At the r2SCAN+D3(BJ)-ATM+SOC level, In$_{4}$NAs$_{3}$ (Pmm2, #25) shows a calculated electronic band gap of 0.00 eV.
At the r2SCAN meta-GGA level, Hf$_{2}$TiAl (Fm$\bar{3}$m, #225) shows a calculated electronic band gap of 0.00 eV.
According to HSE06 hybrid DFT, MgRhN (P4$_{2}$/mmc, #131) has a calculated electronic band gap of 0.00 eV.
According to HSE06 hybrid DFT, MnTe (I$\bar{4}$m2, #119) has a calculated electronic band gap of 2.97 eV. Experiment gives MnTe (B8, P63/mmc) an optical gap of 1.3 eV.